Simulation summary

Crystal  System  Theory  Remark  Result
low-density amorphous structure of InGaZnO₄ at 5.24 grams per cubic centimetre  O atom (bonded to 2 In and 2 Zn; 3.39 Å from the defect) at interstitial H (charge -1; as a hydroxyl; nearest metals Zn at 2.5 Å, In at 2.7 Å, In at 2.9 Å, Zn at 3.0 Å and In at 3.4 Å)  HSE06 on r2SCAN geometries  such values missed their lab check; a learned potential made the glass; the structure isn't a minimum in HSE06; it may ionize in a larger cell; metals trap two of the electrons, and in HSE06 such forms are almost never as stable as charge +1; the sign means little, as η is near 1  ¹⁷O C_Q -3.04 MHz
amorphous Ga-Zn oxide (Ga:Zn = 1:1)  O atom (bonded to 3 Ga; 2.85 Å from the defect) at interstitial H (charge +1; as a hydroxyl; nearest metals Ga at 2.4 Å, Ga at 2.6 Å, Zn at 2.6 Å, Zn at 2.6 Å and Zn at 2.6 Å)  LAK on r2SCAN geometries  such values missed their lab check; a learned potential made the glass; includes a lasting rearrangement of the glass  ¹⁷O C_Q 5.12 MHz
a-InGaZnO (In:Ga:Zn = 4:2:3)  O atom (bonded to 2 In and 1 Zn; 3.26 Å from the defect) at an O vacancy (charge +2; the missing O was bonded to 1 In, 1 Ga and 1 Zn; nearest metals Zn at 2.1 Å, Ga at 2.4 Å, In at 2.5 Å, In at 3.0 Å and Zn at 3.0 Å)  r2SCAN  such values missed their lab check; a learned potential made the glass  ¹⁷O C_Q 5.71 MHz; EFG tensor asymmetry 0.40